DFT results

When a (100)-oriented surface of TcKRb₂O₄ (I4̄) (12.7 Å film) is calculated with HSE06, the calculated minimum vertical band gap is 1.846 eV.